Simulation summary

| compound | space group | system | functional | remark | result |
|---|---|---|---|---|---|
| cubic RbBH4 | F-43m | (001) surface, 13.9 Å film | PBE+D3 | - | ionisation energy 6.55 eV |
| Co1 Ge2 Ni1 Si2(11-20) surface | No. 166 | t_film = 7.7 Å | PBE | doubtful: it includes the strain energy of another functional's geometry | surface formation energy 1.09 J/m2 |
| orthorhombic OsB2 | Pmmn | (100) surface, 8.6 Å film | PBEsol | - | near-Fermi-level density of states (DOS, window half-width ≈ 0.2 eV) 0.231 states/eV per atom |
| ordered W0.5Mo0.5S1.75Te0.25 | No. 156 | Sb dopant on a W site (next to 6 S), on 1 of 6 sublattice sites | PBE+D3(BJ) | - | a-axis length 3.242 Å; unit-cell parameter c 24.42 Å; mean dopant–neighbour distance over the 6 closest atoms 2.602 Å; volume change per atom 2.487 % |
| ordered Hg0.8Zn0.2Se(11-20) surface | No. 160 | t_film = 8.7 Å | revTPSS | - | EA 4.65 eV |
| Al6 Nb1 Ti1 | No. 12 | Zn dopant on an Al site (next to 8 Al, 1 Nb and 3 Ti), Zn doping level: 16.7% | TPSS | - | near-Fermi-level density of states (DOS, window half-width ≈ 0.4 eV) 0.426 states/eV per atom |
| GaIn6P7 | R3m | neutral P vacancy (site 2 of 7), 42-atom cell, from the pure elements | PET-OMat-S (machine-learned potential) | - | E_f 2.08 eV |
| Au5 Sr1 | No. 191 | neutral vacancy on the Au sublattice (8-fold site), 54-atom host supercell, Au-rich regime | PBE | - | E_f 0.71 eV |
| Sr2ZnWO6 | Fm-3m | - | PBEsol | - | maximum zone-centre phonon frequency ω_max of the modelled cell 862.0 cm^-1 |
| Li1 S2 Sc1(11-20) surface | No. 166 | t_film = 7.4 Å | PBEsol | - | EA 3.57 eV |
| Ge1 Mg1 O4 Sn2 | No. 6 | - | LDA | - | V/N 15.7 Å³/atom |
| Hf5 N7 Ti1 Zr1 | No. 160 | - | PBE | - | ΔHf -1.66 eV/atom |
| ordered Mg0.6Zn0.4O | No. 12 | - | PBEsol | - | ΔHf -2.25 eV/atom |
| LiNbO2 (lithium niobite) | No. 194 | Zr dopant on a Nb site, (0001)-oriented, in-plane biaxial strain of +1%, 1 of 8 sites doped | RPBE | doubtful | total magnetization of the cell 0.321 μB; maximum spin magnetic moment on a single atom 0.050 μB |
| Mo1 Si4 Ti1(0 0 1) surface | No. 13 | t_film = 11.8 Å | PBEsol | - | surface formation energy 2.04 J/m2 |
| rutile osmium(IV) oxide(1 0 0) surface | - | t_film = 6.7 Å | PBEsol | - | near-Fermi-level density of states (DOS, window half-width ≈ 0.2 eV) 0.641 states/eV per atom |
| Al1 As6 Ga3 In2 | No. 1 | neutral Al antisite on the As site (site 6 of 6), 24 atoms per supercell | HSE06+D3(BJ) | - | theoretical HOMO-LUMO energy gap ΔEHL 0.000 eV; total magnetization of the cell 0.000 μB; maximum spin magnetic moment on a single atom 0.000 μB |
| ZrGeO4 (zirconium orthogermanate) | No. 22 | - | HSE06@PBE | - | theoretical energy band gap 4.66 eV |
| Al1 Ge1 Sr1(11-20) surface | No. 187 | t_film = 8.6 Å | PBEsol | - | near-Fermi-level density of states (DOS, window half-width ≈ 0.2 eV) 0.541 states/eV per atom |
| tetragonal gamma-lithium metaaluminate(0 0 1) surface | - | t_film = 11.0 Å | PBEsol | - | EA 2.49 eV |
| CaZrO3 (calcium zirconium oxide) | No. 156 | (11-20) slab, t_film = 5.3 Å | LDA | - | EA 1.93 eV |
| ordered Ga1.5Al0.5O3 | No. 146 | - | MACE-MPA-0 (machine-learned potential) | - | bulk modulus 211 GPa |
| Ta3CN2 | R32 | Ti substituting for Ta, 1 in 12 | r2SCAN | - | near-Fermi-level density of states (DOS, window half-width ≈ 0.4 eV) 0.471 states/eV per atom |
| Na6CdBr8 | Fm-3m | - | SevenNet-l3i5+D3(BJ) (machine-learned potential) | - | V/N 27.1 Å³/atom |